Calculated properties

r²SCAN predicts that an intermetallic ZrPtPdIn(110) slab (F-43m, cubic) (4.6 Å slab) has a work function φ of 4.1 eV.
HSE predicts that Tl on the In site (Tl_In) in In6Ga2PtO8 (indium gallium platinum oxide) (Fm-3m, cubic) (1-in-12 replacement) (remark: doubtful: it includes the strain energy of another functional's geometry) has a substitutional energy of 1.4 eV.
LAK predicts that a B2PSb(11-20) slab (R3m, rhombohedral) (8.6 Å slab) (remark: doubtful: it includes the strain energy of another functional's geometry) has a surface energy σ of 1.0 J/m2.
vdW-DF-cx predicts that a neutral native Pd interstitial (Pd_i) in Rb2PdF3Cl (Amm2, orthorhombic) (28-atom cell, μi = μi(pure element)) (remark: doubtful: it includes the strain energy of another functional's geometry) has a formation enthalpy of 1.9 eV.
HSE predicts that Sr4Ni2Pt6Si7Ge (I-42m, tetragonal) has a mixing enthalpy with respect to P-4m2 Sr2NiPt3Si4 and P-4m2 Sr2NiPt3Ge4 of 2.808 meV per atom.
r²SCAN+rVV10 gives the (100) face of Sr2In2O5 (strontium indium oxide) (C2/m, monoclinic) (9.6 Å slab) an ionization energy of 4.2 eV.
DFT-LDA gives neutral H at an interstitial site (H_i) in K2GeCl6 (I4/m, tetragonal) (36-site supercell) (remark: doubtful: the moment doesn't fit the electron count, so bands are partly filled on this k-mesh) a net magnetic moment of the simulation cell (spin only) of 0.750 Bohr magnetons and a maximum spin magnetic moment on a single atom of 0.192 Bohr magnetons.
GGA-PBEsol gives intermetallic ScMnPt2 (I4/mmm, tetragonal) an incompressibility of 171 GPa.
r²SCAN+rVV10 predicts that CdNiF4 (cadmium nickel fluoride) (Cmmm, orthorhombic) has a magnetization M of 0.3 μB per atom.
HISS gives an intermetallic Co4Pt3Ni(010) slab (Immm, orthorhombic) (3.7 Å slab) a magnetization M of 1.4 μB per atom.
rVV10 predicts that a neutral missing Se atom (V_Se) (site 4 of 6) in TaWMoSe6 (tantalum tungsten molybdenum selenide) (Cm, monoclinic) (27-atom cell, μi = μi(pure element)) has a formation enthalpy of 2.9 eV.
r²SCAN+SOC gives Nb3Mo5CN7 (Pm, monoclinic) a near-Fermi-level density of states (DOS, window half-width ≈ 0.4 eV) of 0.288 states/eV per atom.
DFT-LDA gives Te on the Br site (Te_Br) in PdSe6Br2 (P-1, triclinic) (1-in-6 replacement) (remark: doubtful: it includes the strain energy of another functional's geometry) a substitutional energy of 1.1 eV.
HSE gives the (11-20) surface of Mg4Pt2InAl (P-6m2) (6.7 Å film) a work function φ of 4.1 eV.
PET-OMAD-S (machine-learned potential) gives InAl4As3Sb2 (Imm2, orthorhombic) (remark: without LO-TO splitting) a highest optical phonon frequency at Γ of 350 cm-1.
HSE predicts that CsTlK2S2 (cesium thallium potassium sulfide) (Pmn21, orthorhombic) has an electron effective mass of 0.68 m_e.
PBEsol+D3(BJ) gives Se substituting for Te (site 2 of 4) in Cd3Hg3S2Te4 (Pm) (1 in 8) (remark: doubtful: it includes the strain energy of another functional's geometry) a substitutional energy of -0.3 eV.
GGA-PBEsol gives HfTi3C2N2 (P4mm, tetragonal) (remark: without LO-TO splitting) a highest optical phonon frequency at Γ of 674 cm-1.
GGA-PBEsol predicts that neutral antisite Mn on the Au sublattice (Mn_Au) (site 3 of 4) in intermetallic MnAu9Ag2 (P4/mmm, tetragonal) (24-site supercell) (remark: not the ground state) has an average outward relaxation of the first-neighbor shell around the defect of -0.025 Å and a largest displacement magnitude among host-lattice atoms of 0.044 Å.
GGA-PBEsol predicts that Mn on the Ni site (Mn_Ni) in HfNi2Si2 (hafnium nickel silicide) (I4/mmm, tetragonal) (1-in-10 replacement) has a near-Fermi-level density of states (DOS, window half-width ≈ 0.4 eV) of 0.557 states/eV per atom.
DFT-LDA gives Al substituting for Ga (next to 2 Co and 3 Ga) in LaCoGa6 (P4/mmm) (1 in 24) a near-Fermi-level density of states (DOS, window half-width ≈ 0.4 eV) of 0.402 states/eV per atom.
HSE predicts that a neutral Si vacancy (site 3 of 6) in SiSn (Pmm2) (24-atom cell) has a theoretical highest occupied to lowest unoccupied eigenvalue gap of 0.000 eV.
HSE predicts that an intermetallic NbAu2(10-10) slab (P6/mmm, hexagonal) (4.0 Å slab) (remark: doubtful: it includes the strain energy of another functional's geometry) has a surface energy σ of 1.8 J/m2.
SevenNet-0 (machine-learned potential) gives LaYMg6 (P4/mmm) an arithmetic mean of the Voigt and Reuss shear moduli of 13.94 GPa, a VRH-averaged elastic modulus E of 37.31 GPa, an elastic tensor component C11 of 60.89 GPa, an elastic tensor component C12 of 21.59 GPa, an elastic tensor component C13 of 33.00 GPa and an elastic tensor component C33 of 48.39 GPa.